At the DFT (r2SCAN) level, monoclinic (P21/c) ZrO2 with In on 6.25% of the cation sites and compensating vacancies on 1.56% of the O sites (clamped to the polar phase's (001) plane at 0% biaxial strain, in its own lowest orientation, one quasi-random Zr30In2O63 cell) (remark: not checked against measurements) shows a mean static permittivity (at fixed strain) of 19.8, a static permittivity normal to the film (at fixed strain, with its long axis along the film's normal and its twofold axis in the film's plane) of 16.6, a mean optical permittivity of 4.82, a lowest principal static permittivity (at fixed strain) of 16.3, a middle principal static permittivity (at fixed strain) of 21.4 and a highest principal static permittivity (at fixed strain) of 21.8.

According to rev-vdW-DF2, the reaction Al(C2H5)2(acac)* → Al(C2H5)(acac)* + C2H5* on Al/Rh-terminated RhAl(110) (acac: acetylacetonate) (remark: this method missed its lab check; DFT didn't follow the whole path) has an activation barrier from the adsorbed reactant of 0.34 eV and an energy of the transition state relative to the gas-phase reactant of -1.32 eV.

According to DFT (r2SCAN), C2/m β-Ga2O3 with 8.33% Mo-for-Ga substitution (3.2×10²¹ dopants per cm³) (periodic array of neutral dopants, site beside 6 O, at the undoped r2SCAN lattice) (remark: not checked against measurements) has a mean linear lattice strain if the cell were freed of 0.765 %, a lattice strain along a if the cell were freed of 0.791 %, a lattice strain along b if the cell were freed of 1.027 %, a lattice strain normal to a and b if the cell were freed of 0.477 %, a linear lattice strain per dopant density of 2.41 Å³ and a theoretical change in the band gap from the dopants' lattice strain alone of -0.178 eV.

According to optB88-vdW//rev-vdW-DF2, dissociation of adsorbed CHNH2 into adsorbed CHNH and an adsorbed H atom on Al-terminated γ-TiAl(110) (remark: the same calculation in rev-vdW-DF2 missed its lab check) has an activation barrier from the adsorbed reactant of 0.86 eV.

At the DFT-PBEsol level, Al dopant at the coincident-lattice interphase boundary between Rh(111) and body-centred cubic Ta(110) (area per solute 0.75 nm², surface cell ratio 6:5, relative rotation 19.5°, residual Ta strain -0.4% / -2.4%) (remark: the same calculation in r2SCAN missed its lab check; an idealized interface, with no sites tried inside the Ta; the conductor would break within itself first) shows a Rice-Wang change in the work of separation per solute atom (negative if embrittling) (solute on the Rh fracture surface) of -0.13 eV.

At the HSE06//r²SCAN+rVV10 level, OH-bearing a-SiO2 + 2.8 HF(ads)/nm² in a rearranged geometry (1.45 nm² supercell) (remark: a rebuilt layer, which a real surface needn't reach; one patch of a glass that a learned potential made) shows a highest occupied level of the slab's upper half (relative to vacuum) of -9.50 eV and a lowest unoccupied level of the slab's upper half (relative to vacuum) of -2.08 eV.

At the r²SCAN ΔSCF level, a Ga atom (with a share of the trapped electrons; neighbours O at 1.91, 1.92 and 1.94 Å; nearest metal Zn at 2.51 Å; 1.72 Å from the defect) at an O vacancy holding one H (charge -1; as H on metal; the missing O was bonded to 1 Ga and 2 Zn; nearest metals Zn at 1.6 Å, Ga at 1.7 Å, Zn at 2.1 Å, Zn at 2.8 Å and Zn at 3.7 Å) in low-density amorphous InGaZnO4 (5.24 g/cm³) (remark: not checked against measurements; a learned potential made the glass; it may ionize in a larger cell; metals trap two of the electrons, and in HSE06 such forms are almost never as stable as charge +1; without the cell's charged background, about 0.2 eV higher per unit of positive charge) shows a core-level Ga 2p binding-energy shift (relative to its element's mean in the defect-free film) of -0.71 eV.

At the PBE0-D3(BJ) level, the gas-phase reaction CH2CNH → CH2CN + H shows a reaction enthalpy at 298 K of 294.2 kJ/mol and a reaction entropy at 298 K and 1 bar of 113 J/(mol K).

At the r²SCAN+rVV10 level, a free-standing (001) film of 6 cation layers cut from polar orthorhombic (Pca21) Hf0.5Zr0.5O2 (polar axis c, Hf and Zr in alternate planes, with 1 HF taken up on each face per 26 Å² cell, faces named by its polarization as cut) (remark: not checked against measurements) shows an energy of the crystal that it was cut from relative to the bulk monoclinic (P21/c) phase of 39.3 meV per cation.

At the r²SCAN with HSE06 band edges level, Zn in an interstitial position (Zn_i) in cubic dysprosium(III) oxide (under the most favourable growth conditions for the dopant, Δμ_Zn = 0 eV relative to the elemental phase) (remark: a lower state may be missing; the guest's 4f shell is frozen; not checked against measurements) shows a formation energy with Fermi level at valence band top (charge +2) of -3.76 eV, a formation energy with Fermi level at valence band top (charge +1) of 0.69 eV, a formation energy with Fermi level at valence band top (charge 0) of 4.60 eV, a formation energy with Fermi level at valence band top (charge -1) of 9.42 eV, a formation energy with Fermi level at valence band top (charge -2) of 14.68 eV and a formation energy with Fermi level in mid gap of 1.69 eV.

At the ωB97M-V/SMD//B3LYP-D4 level, the splitting of Zn(OH)(H2O)2-OZn(OH)(H2O)2 at the Zn-O linkage by aqueous H3PO4 etchant (cluster model for IGZO, ITO and other In, Ga, Zn or Sn oxides) (3 additional explicit waters, etchant concentration 1 mol/L, via initial coordination of the entering group to the metal) (remark: this method missed its lab check; the metal has fewer neighbors than in many solids, so may react far more easily than its film; the metal may hold too few waters; ωB97M-V's barriers on metals are below measured ones; forms with a further bridge, which can be much lower, were left out) shows a gas-phase electronic part of the Gibbs energy barrier at 25 °C of 147.5 kJ/mol, a continuum solvation part of the Gibbs energy barrier at 25 °C of -105.2 kJ/mol, a zero-point part of the Gibbs energy barrier at 25 °C of -9.6 kJ/mol, a thermal enthalpy part of the Gibbs energy barrier at 25 °C of -1.1 kJ/mol and an entropic (-TΔS) part of the Gibbs energy barrier at 25 °C of -0.1 kJ/mol.

According to RPBE on rescaled r²SCAN geometries, P at a vacancy trap on the Al sublattice of Al3Sc (scandium trialuminide) (Pm-3m, no. 221) (remark: not checked against measurements) has a log10 of the vacancies per host atom needed to trap half of the P (100 °C) of -38.8, a log10 of the vacancies per host atom needed to trap half of the P (400 °C) of -21.8 and a log10 of the vacancies per host atom needed to trap half of the P (800 °C) of -14.0.